DFT results

DFT-LDA predicts that AgSb2Au [Cmmm] (at 3 GPa) has a volume of 20.8 A^3/atom.
DFT (PBE) gives SrPd₂As₂ [P4/nmm] (remark: doubtful: it includes the strain energy of another functional's geometry) a formation enthalpy of -0.74 eV per atom.